Simulation summary

crystal, method, "d(ad–Zn), shortest, most stable site [angstrom]", "adatom z coordinate at its ground-state site, with the clean surface's topmost atom at z = 0 [angstrom]", Bader charge at the most stable site [e], magnitude of the adatom's Hirshfeld magnetic moment (spin only) at the lowest-energy site [μ_B]
individual Zr atom on the (0001) surface of Zn, r2SCAN+rVV10, 2.52, 1.80, 1.06, 0.00